{"compound": "a-SiO₂ surface, OH coverage 4.1 nm⁻²", "system": "etch step (*O)2SiF(OH) + HF(g) → (*O)SiF2(OH) + *OH (HF breaking the Si-O back bond), starting geometry around one Si atom: Si-F bond of 1.59 Å, Si-O bonds of 1.59, 1.61 and 1.63 Å, in a cell of 1.45 nm²", "method": "transition-state theory on HSE06-D3(BJ)//r²SCAN+rVV10", "remark": "r2SCAN+rVV10 missed its lab check on barriers; a higher saddle may lie on the way; one patch of a glass that a learned potential made; one site of one small amorphous model; the reference surface relaxed to a lower form; the surface is metastable, as it has a lower form", "log10 of the rate per vacant site in s⁻¹ for barrier crossing from the gas phase, 1 Torr and 250 °C": -2.7, "log10 of the rate per vacant site in s⁻¹ for barrier crossing from the gas phase, 1 Torr and 600 °C": -0.6, "log10 of the rate constant (s⁻¹) from the adsorbed state at 25 °C": -7.2, "log10 of the rate constant (s⁻¹) from the adsorbed state at 250 °C": 1.1, "log10 of the rate constant (s⁻¹) from the adsorbed state at 600 °C": 5.5}
{"compound": "Si(111), with one F on each top Si atom", "system": "etch step (*Si)SiF3 + HF(g) → *SiH + SiF4(g) (HF breaking the last Si-Si back bond; once the site has reacted with 2 F2), 1.15 nm² cell", "method": "transition-state theory on HSE06-D3(BJ)//r²SCAN+rVV10", "remark": "r2SCAN+rVV10 missed its lab check on barriers; a lower path may exist; an adsorbed atom starts beneath the surface", "log10 of the rate per vacant site in s⁻¹ for barrier crossing from the gas phase, 1 Torr and 25 °C": -22.1, "log10 of the rate per vacant site in s⁻¹ for barrier crossing from the gas phase, 1 Torr and 250 °C": -11.5, "log10 of the rate per vacant site in s⁻¹ for barrier crossing from the gas phase, 1 Torr and 600 °C": -5.7}